First-principles data

r2SCAN shifted to the HSE06 gap run on Be4FH7 (Pmn2_1, No. 31) finished: refractive index at 589 nm (along a) = 1.64, refractive index at 589 nm (along b) = 1.62, refractive index at 589 nm (along c) = 1.64
r²SCAN run on Sr2RhAu3Ge4 (P-4m2) finished: nearest neighbours (Au–Ge) = 2.55 Å, nearest neighbours (Rh–Ge) = 2.55 Å, nearest neighbours (Sr–Au) = 3.37 Å